Task: estimate the rev-vdW-DF2 result for the reaction SiH2I2* → SiH2I* + I* on Co/Si-terminated CoSi(100) (remark: it probably has a faster way to split).
Answer: I–Si distance in the transition state, breaking bond 3.36 Å, magnitude of the imaginary vibrational wavenumber at the saddle point, slab kept rigid 32 cm-1, net Bader charge of the adsorbate at the transition state -0.20 e and ZPVE correction to the forward barrier height 0.00 eV

Q: What does rev-vdW-DF2 give for loss of one I atom from adsorbed SiHI3 to the surface, forming SiHI2* and I*, on Si-terminated Mo3Si(110) (remark: it probably has a faster way to split)?
A: The I–Si distance in the transition state, breaking bond is 5.29 Å, the magnitude of the imaginary vibrational wavenumber at the saddle point, slab kept rigid is 14 cm-1, the net Bader charge of the adsorbate at the transition state is -0.74 e and the ZPVE correction to the forward barrier height is 0.00 eV.